First-principles data

* hexagonal lanthanum(III) oxide, Zr–F defect pair (Zr_La–F_O), charge +1, spin 1/2, on the O site with 6 La at a mean 2.73 Å, about C1 symmetry, nucleus: F with 5 La at 2.62 to 2.92 Å and 2 O at 2.95 to 3.00 Å, part of the defect, 3.32 Å from the atom with the most spin: DD-PBE0 on HSE06 geometries isotropic ¹⁹F hyperfine coupling constant 11.8 MHz, anisotropic ¹⁹F hyperfine constant b (A∥ = a + 2b) 2.11 MHz, spin-up minus spin-down electron count in the atom's Voronoi cell 0.004 electrons
* monoclinic hafnium dioxide (P21/c, monoclinic), Sr–F defect pair (Sr_Hf–F_O), charge 0, spin 1/2, on the O site with 3 Hf at a mean 2.08 Å, about C1 symmetry, nucleus: F with 2 Hf at 2.07 to 2.20 Å and 1 Sr at 2.30 Å, part of the defect, 3.09 Å from the atom with the most spin: HSE06 (remark: this charge is never the stable one; in a test radical the isotropic part was over 25% off the all-electron value) isotropic ¹⁹F hyperfine coupling constant -0.69 MHz, anisotropic ¹⁹F hyperfine constant b (A∥ = a + 2b) 1.79 MHz